Computed values

Si(110):H with a single H on every topmost Si atom, C atom (in C5H3F6O2; bonded to H and 2 C) of reacted hexafluoroacetylacetone (enol) (turned into C5H3F6O2 (with H from the slab, on Si)), surface concentration Γ = 0.80 nm⁻² by PBEsol ΔSCF on r²SCAN+rVV10 geometries (remark: not checked against measurements; other products may be lower) -> C 1s XPS chemical shift with respect to gaseous hfacH (C bonded to H and 2 C) -2.19 eV
the reaction CH3F* → CH3* + F* on Mo/Si-terminated tetragonal MoSi2(110) by RPBE//rev-vdW-DF2 -> transition-state energy relative to the adsorbed reactant 0.87 eV, transition-state energy relative to the gas-phase reactant 0.91 eV
amorphous oxide with a metal composition of In:Ga:Zn = 1:4:1, O atom (bonded to 1 In and 2 Ga; 2.88 Å from the defect) at an O vacancy (charge +2; the missing O was bonded to 1 In, 1 Ga and 1 Zn; nearest metals Ga at 2.0 Å, Zn at 2.3 Å, In at 2.8 Å, Ga at 3.1 Å and Zn at 3.1 Å) by LAK on r²SCAN geometries (remark: such values missed their lab check; a learned potential made the glass; includes a lasting rearrangement of the glass) -> C_Q(¹⁷O) 5.28 MHz
reaction Al(CH3)2Cl* → Al(CH3)2* + Cl* on Al-terminated RuAl(100) precovered with 1.9 dmbd per nm², 1.61 nm² cell, dmbd: 2,3-dimethylbutadiene by harmonic transition-state theory on RPBE//rev-vdW-DF2 (remark: the barrier may be too high, as the path starts above the reactants' lowest state; the saddle has no imaginary mode on a rigid slab; may be too fast, as any rise to the separated fragments isn't counted) -> log10 k_f(200 °C) in s⁻¹ 11.1, log10 k_f(300 °C) in s⁻¹ 11.4, log10 k_f(400 °C) in s⁻¹ 11.7, log10 of the reactive sticking coefficient at 300 °C, neglecting site blocking by the layer -8.4
the aqueous conversion of [Ce(C6H4O2)2(OH)(H2O)]²⁻ (roughly trigonal prismatic, doublet, ligand bound by 4 phenolic O) to [Ce(C6H4O2)2(OH)(H2O)2]²⁻ (octahedral, doublet, ligand bound by 3 phenolic O), balanced by liquid water; ligand, in any protonation state: catecholate by LC-ωPBE-D3(BJ)/SMD//B3LYP-D4 with no outer waters (remark: not checked against measurements) -> change in standard Gibbs free energy at 25 °C 16.9 kJ mol⁻¹
SiH3CH3 on Si-terminated Mo3Si(110) with 11.1 C atoms per nm² preadsorbed, slab area 1.35 × 10⁻¹⁴ cm² per cell by rev-vdW-DF2 (remark: this method missed its lab check on clean surfaces; the surface itself rearranges; the layer rearranges into a lower form than its reference; an adsorbed state may be short-lived; it may split as it lands; the layer has a lower arrangement that the search missed; may include a further rebuilding of the surface) -> adsorption energy, with more negative values meaning stronger binding -0.40 eV
amorphous In-Ga mixed oxide with a molar In-to-Ga ratio of 1:5, O atom (neighbours Ga at 1.84 Å (which has 4 O), In at 2.10 Å (6 O), In at 2.17 Å (5 O)), no defects, quench #5, broadening = 1 eV, energy calibrated to expt. ZnO peak by r²SCAN with half a core hole (remark: such values missed their lab check; a learned potential made the glass) -> oxygen K-edge photoabsorption onset (defined by σ reaching 0.25 Mb) 531.68 eV, normalized first moment of the O K-edge XAS spectrum over 528–548 eV 538.87 eV, O K-edge XANES peak energy (peak 1 of 4) 533.3 eV, energy of the 2nd of 4 peaks in the O K-edge XANES 535.4 eV, photon energy at the 3rd of 4 O K-edge absorption maxima 539.1 eV, O K-edge XANES peak energy (peak 4 of 4) 543.8 eV
zircon-type hafnium orthosilicate, W incorporated on the Si sublattice by DD-RSH-CAM -> FWHM at 300 K of the luminescence from electron capture by a centre of charge +2 0.90 eV
amorphous oxide with a metal composition of In:Ga:Zn = 3:1:1, O atom (bonded to 4 In at 2.09 to 2.29 Å), non-defective cell, melt-quench realization 8 by r2SCAN meta-GGA (remark: such values missed their lab check; a learned potential made the glass) -> C_Q(¹⁷O) 3.09 MHz, electric-field-gradient (EFG) asymmetry η 0.58
initially bare β-Si3N4(10-10), after adsorbing 3.0 HBr per nm², 1.32 nm² cell by r²SCAN+rVV10 (remark: a rebuilt layer, which a real surface needn't reach; from a provisional projection) -> initial-state average ICOHP of the back bonds to Si left unbroken, for surface N that gains 1 added H neighbours -10.63 eV, mean ICOHP of the intact N–Si back bonds after modification, for surface N bonded to 1 added H -8.54 eV
SiMe3Cl adsorbed on GaN(0001), with three F for every four top Ga atoms, coverage 0.95 per nm², reacted: split into SiC3H9 (on F) and Cl (on Ga), 1 Si-Cl bond opened by rev-vdW-DF2//r²SCAN+rVV10 (remark: not checked against measurements; the slab has an unscreened polarization field; other products may be lower) -> reaction energy for chemisorption from the gas, with reaction at the surface (negative = exothermic) -1.82 eV
amorphous oxide with a metal composition of In:Ga:Zn = 3:2:1, O atom (bonded to 2 In, 1 Ga and 1 Zn; 3.18 Å from the defect) at an O vacancy holding one H (charge +1; as H on metal; the missing O was bonded to 1 In, 2 Ga and 1 Zn; nearest metals Ga at 1.9 Å, In at 2.4 Å, Zn at 2.5 Å, Ga at 2.6 Å and Ga at 3.5 Å) by r2SCAN meta-GGA (remark: not checked against measurements; a learned potential made the glass; without the cell's charged background, about 0.2 eV higher per unit of positive charge; with the core hole its sign may differ) -> O 1s binding energy shift in the initial-state approximation, relative to the O mean in the pristine film -0.01 eV, ΔE_B(O 1s, initial state) with respect to the same site in the defect-free cell 0.07 eV
amorphous SiOₓ with x = 1.5 (modelled as Si44O66), one N2 molecule, at one cell's lowest site, centred 3.29 Å from the nearest atom of the undisturbed glass, closest contact N to O 3.18 Å by rev-vdW-DF2 on r²SCAN+rVV10 geometries (remark: not checked against measurements; the glass is a bond-switching model) -> incorporation energy E_inc (free-gas reference, negative means bound) -0.31 eV
amorphous oxide with a metal composition of In:Ga:Zn = 2:1:1, O atom (bonded to 3 In and 1 Ga; 2.93 Å from the defect) at interstitial H (charge -1; as H on metal; nearest metals In at 1.8 Å, In at 2.1 Å, In at 2.8 Å, Ga at 3.1 Å and In at 3.2 Å) by r2SCAN meta-GGA (remark: such values missed their lab check; a learned potential made the glass; usually not the lowest form at this charge) -> C_Q(¹⁷O) -1.99 MHz, electric-field-gradient (EFG) asymmetry η 0.70
(V_O + H) near the interface of In0.5Ga0.5As(110) with overlying Al2O3, in amorphous Al2O3 on top of In0.5Ga0.5As(110), 0.3 Å away from their boundary, interface 1 by r2SCAN meta-GGA (remark: one site in one model; includes a wider rearrangement of the stack; the passivant doesn't stay bonded at the defect; its depth differs with its charge; not checked against measurements) -> E_B for H relative to H_i 6.0 Å into a-Al2O3 (E_F at In0.5Ga0.5As VBM, E_B > 0 bound) 0.41 eV, E_b (>0 bound) vs. interstitial H at 6.0 Å in a-Al2O3, E_F at mid-gap of In0.5Ga0.5As 0.21 eV, E_b (>0 bound) vs. interstitial H at 6.0 Å in a-Al2O3, E_F = E_CBM(In0.5Ga0.5As) 0.02 eV
gas-phase reaction WHCl5 + H2 → WH2Cl4 + HCl by PBE0-D3(BJ)//ωB97X-D3(BJ) (remark: the same calculation in ωB97M-V missed its lab check on transition metals' reaction enthalpies) -> enthalpy of reaction at 298 K 22.8 kJ mol⁻¹
Zr diffusion along the Ir(111)/O-terminated α-quartz SiO2(0001) coincidence interface, 13:4 heterointerface supercell, azimuthal angle 13.9°, misfit strain of -0.4% and -0.4% accommodated in SiO2 by RPBE (remark: the same calculation in r2SCAN missed its lab check; an idealized interface; metastable, as the host can rebuild around the defect; the defect probably lies lower away from the interface) -> energy of the Zr interstitial/interstitialcy relative to the lowest-energy Zr configuration there 0.86 eV
aqueous conversion of [In(C4H4O6)(OH)(H2O)4] (octahedral, singlet, ligand bound by 1 carboxyl O, protonated at alcohol O ×2) to [In(C4H4O6)(OH)(H2O)3] (octahedral, singlet, ligand bound by 1 alcohol OH and 1 carboxyl O, protonated at alcohol O and coordinated alcohol O), balanced by liquid water; ligand, in any protonation state: L-tartrate by LC-ωPBE-D3(BJ)/SMD//B3LYP-D4 with no outer waters (remark: not checked against measurements) -> change in standard Gibbs free energy at 25 °C 0.4 kJ mol⁻¹
indium gallium zinc oxide [R3m], ordered approximation, O position with 1 Zn + 3 In in the first coordination shell by r2SCAN meta-GGA -> O self-force constant along the softest principal axis 9.9 eV/Å², middle eigenvalue of the on-site force-constant matrix of O 9.9 eV/Å², on-site force constant of O along the stiffest direction 16.4 eV/Å²
the reaction Ru(C2H5)Cp(CO)2* + H* → RuCp(CO)2* + C2H6* on Ru(10-15) precovered with 11.8 H per nm², 1.69 nm² cell by RPBE//rev-vdW-DF2 (remark: it binds differently on the clean surface; the clean surface's cell may differ in width) -> ΔE_a,app (covered − clean), with gas-phase reference states 0.92 eV
the transition state of the gas-phase ligand exchange TaH3Cp2 + SiH2Cl2 → TaH2Cp2Cl + SiH3Cl, singlet path by ωB97X-D3(BJ) -> distance between the Si and H atoms of the bond being made 1.48 Å, Si–H Mayer bond order (forming bond) 0.75
amorphous Ga-Zn mixed oxide with a molar Ga-to-Zn ratio of 5:1, Ga atom (with a share of the trapped electrons; neighbours O at 1.92, 1.95, 2.00 and 2.01 Å; nearest metal Ga at 2.53 Å; 1.65 Å from the defect) at an O vacancy (charge 0; the missing O was bonded to 3 Ga; nearest metals Ga at 1.5 Å, Ga at 1.6 Å, Ga at 2.3 Å, Ga at 3.4 Å and Ga at 3.4 Å) by LAK ΔSCF on r²SCAN geometries (remark: not checked against measurements; a learned potential made the glass) -> Ga 2p BE shift vs. mean Ga BE of the defect-free film -0.57 eV
ordered GeSe0.75S0.25 [P-1], H incorporated on the S sublattice, ordered alloy by r²SCAN+rVV10 with HSE06 band edges (remark: such peaks were too low in GaN; this method missed its lab check on levels) -> PL peak position for radiative electron capture by the 0 charge state 0.50 eV
4H-SiC [P63mc], Ga on Si's site next to S on C's site, 4H polytype, charge 0, spin 1/2, on the hexagonal site of C and the hexagonal site of Si, about C1 symmetry, nucleus: Si with 4 C at 1.87 to 1.89 Å, 3.1 Å from the atom with the most spin by HSE06 hybrid DFT (remark: may not be the lowest state of this charge; the cell is far too small for this state; sensitive to the k-mesh; rough, as it's sensitive to the k-mesh; the isotropic part lacks core polarization) -> Si-29 contact hyperfine constant -34.3 MHz, silicon-29 dipolar hyperfine coupling constant (A∥ − A_iso)/2 -1.18 MHz